r²SCAN predicts that Ra3Tc2O7 in I4/mmm has a Néel temperature of 529 K, a T_MF of 954 K, a paramagnetic Curie temperature θ_p of -832 K, an energy span of the magnon dispersion of 191 meV and a fastest spin-wave speed of 75 km s⁻¹.
r²SCAN+rVV10 gives Bi3Te4O10Cl5 in C2/m a B_0 of 50 GPa.
r²SCAN gives Cu7Ag2 in I4/mmm a partial DOS of Cu 3d states at E_F per eV and Cu atom of 0.096 and a partial DOS of Ag 4d states at E_F per eV and Ag atom of 0.043.
r²SCAN+rVV10 predicts that Ba2CuAgSb2 in P-6m2 has a calculated energy band gap of 0.16 eV.
r²SCAN+rVV10 predicts that Al2Se3 in P21/c has an energy above the ground-state hull of 18 meV atom⁻¹, a cohesive energy (E_coh) of 4.10 eV per atom and a density of 3.70 g cm⁻³. As measured, Al2Se3 (defect wurtzite, P63mc) has a density of 3.91 g/cm³. As measured, Al2Se3 (phase not stated) has a cohesive energy of 3.93 eV per atom (heats of formation).
r²SCAN shifted to the HSE06 gap gives NaYS2 in R-3m a direct absorption onset at α = 1 μm⁻¹ of 4.17 eV, a calculated offset of the absorption onset above the band gap of 0.91 eV, a direct absorption onset at α = 10 μm⁻¹ of 4.20 eV, an α at 589 nm (direct transitions only) of 0.00 per μm and a maximum theoretical PV efficiency for a 0.5-micrometer-thick absorber (direct absorption only) of 0.0 %.
r²SCAN+rVV10 predicts that RbNaTl2I4 in P2/m has a Rb 4p orbital occupancy per atom of 6.0, an occupied Rb 4p band center relative to the valence band maximum of -10.01 eV, a Tl 6s orbital occupancy per atom of 2.0, an occupied Tl 6s band center relative to the valence band maximum of -4.00 eV, a Tl 6p orbital occupancy per atom of 0.9 and an I 5p orbital occupancy per atom of 5.5.
r²SCAN+U predicts that K2Mn3V2O8(CO3) in P63/m has a V NQCC (absolute value) of 0.933 MHz, a highest-frequency V NQR line of 0.200 MHz, a principal EFG component V_zz at the C site of 2.92 ×10²¹ V/m² and an EFG asymmetry (C) of 0.00.
r²SCAN+rVV10 predicts that CaRhBi2 in P4/nmm has an E_form of -0.56 eV per atom.
r²SCAN predicts that Pt2TiSn in Cmcm has an electronic density of states N(E_F) with SO coupling of 0.46 per eV per atom.
r²SCAN gives NbS in P-6m2 a g(E_F) of 0.63 per eV per atom.
r²SCAN gives Hf2AlGe in P21/m a Ge NQCC (absolute value) of 8.59 MHz and a highest-frequency Ge NQR line of 1.43 MHz.
r²SCAN+rVV10 predicts that RbHg2AuCl8 in P-1 has an E_form of -0.96 eV per atom.
r²SCAN+rVV10 gives Sc2GeBr2 in R-3m a Ge NQCC (absolute value) of 8.32 MHz, a highest-frequency Ge NQR line of 1.39 MHz, a principal EFG component V_zz at the Br site of -0.97 ×10²¹ V/m², an EFG asymmetry (Br) of 0.00, a Br NQCC (absolute value) of 7.24 MHz and a highest-frequency Br NQR line of 3.62 MHz.
r²SCAN gives Na5Nd4Ge4O16F in I-4 a volume of 13.8 A^3/atom.
r²SCAN gives Ba2Rh5Sn4 in Fmmm a B_0 of 90 GPa.
r²SCAN predicts that beta′-TaRu has a B_0 of 270 GPa.
r²SCAN gives Sr3(SeO3)2Cl2 in C2 a Se 4p orbital occupancy per atom of 2.1, an occupied Se 4p band center relative to the valence band maximum of -4.77 eV, a Cl 3p orbital occupancy per atom of 5.8, an occupied Cl 3p band center relative to the valence band maximum of -1.88 eV, an O 2p orbital occupancy per atom of 5.0 and an occupied O 2p band center relative to the valence band maximum of -2.48 eV.
r²SCAN gives MgAg6Al in P-6m2 a modulus of rigidity of 24.2 GPa, a tensile modulus of 67.1 GPa, a Poisson's ratio σ of 0.39, a density of 8.54 g cm⁻³, a bulk modulus of elasticity of 99.6 GPa and an elastic anisotropy index Aᵁ of 0.89.
r²SCAN gives MnPt4Cu3 in I4/mmm a nearest-neighbour Pt–Cu distance of 2.64 Å and a nearest-neighbour Mn–Pt distance of 2.67 Å.
r²SCAN predicts that Hf2Ni2Cu in P4/mbm has a CIELAB lightness L* of 79, an a* of 0.00, a CIELAB yellow-blue coordinate b* of 6 and a CIELAB chroma of 6.
r²SCAN predicts that HfNbSb in I4/mmm has an elastic stiffness constant C11 of 147 GPa, an elastic stiffness constant C12 of 132 GPa, an elastic stiffness constant C13 of 99.6 GPa, an elastic stiffness constant C33 of 281 GPa, an elastic stiffness constant C44 of 31.6 GPa and an elastic stiffness constant C66 of 119 GPa.
r²SCAN shifted to the HSE06 gap gives PaPuO6 in I4/m a refractive index extrapolated to infinite wavelength of 2.17, an ε_inf of 4.72, a refractive index at a wavelength of 589 nm of 2.31, a birefringence in the long-wavelength limit of 0.043, a birefringence at a wavelength of 589 nm of 0.035 and a direct absorption onset at α = 1 μm⁻¹ of 3.16 eV.
r²SCAN gives Sr3P2S8 in P-3m1 a P 3p orbital occupancy per atom of 2.8, a S 3p orbital occupancy per atom of 4.9 and an occupied S 3p band center relative to the valence band maximum of -2.41 eV.
r²SCAN gives NaAg2AsO4 in I-42m an E_form of -1.09 eV per atom.
r²SCAN+U+rVV10 predicts that ZnCoI4 in I41/a has a Zn 3d orbital occupancy per atom of 10, an occupied Zn 3d band center relative to the valence band maximum of -6.44 eV, a Co 3d orbital occupancy per atom of 7.3, an occupied Co 3d band center relative to the valence band maximum of -4.00 eV, an I 5p orbital occupancy per atom of 5.5 and an occupied I 5p band center relative to the valence band maximum of -1.85 eV.
r²SCAN predicts that Au2CuGa in Fm-3m has a modulus of rigidity of 16.1 GPa, a tensile modulus of 46.6 GPa, a Poisson's ratio σ of 0.45, a density of 14.2 g cm⁻³, a bulk modulus of elasticity of 143 GPa and an elastic anisotropy index Aᵁ of 37.
r²SCAN+rVV10 shifted to the HSE06 gap gives CaPb3S4 in Cmmm a calculated offset of the absorption onset above the band gap of 0.33 eV, a direct absorption onset at α = 10 μm⁻¹ of 2.34 eV, an α at 589 nm (direct transitions only) of 6.6 per μm and a maximum theoretical PV efficiency for a 0.5-micrometer-thick absorber (direct absorption only) of 24.8 %.
r²SCAN gives CaLa2PdIn3Ge2 in Amm2 a volume-normalised absorption cross-section of a small spherical particle in water over 400–700 nm of 14 μm²/μm³ and a volume-normalised absorption cross-section of a small spherical particle in water over 700–1350 nm of 3.9 μm²/μm³.
r²SCAN+U predicts that Fe2Al9Si4O24 in C2/m has a calculated direct gap E_g^dir of 0.24 eV.
r²SCAN predicts that LaAu5S4 in P-1 has a B/G of 2.69, a longitudinal elastic wave velocity (v_l) of 2.34 km s⁻¹, a transverse speed of sound of 1.17 km s⁻¹, an average speed of sound of 1.31 km s⁻¹, a Debye temperature T_D of 136 K and a minimum phonon thermal conductivity of 0.32 W/m·K.
r²SCAN predicts that CeIr2Si in I41/amd has a Ce 5d orbital occupancy per atom of 2.2, an occupied Ce 5d band centre relative to E_F of -3.05 eV, a Ce 4f orbital occupancy per atom of 1.1, an occupied Ce 4f band centre relative to E_F of -0.64 eV, an Ir 5d orbital occupancy per atom of 8.0 and an occupied Ir 5d band centre relative to E_F of -3.15 eV.